Computed values

Task: estimate the r2SCAN result for a self-localized hole in Ti3Ba4O10 (Fmm2).
Answer: E_trap 0.42 eV, energy level above the valence band maximum 1.23 eV and distortion energy E_dist 0.81 eV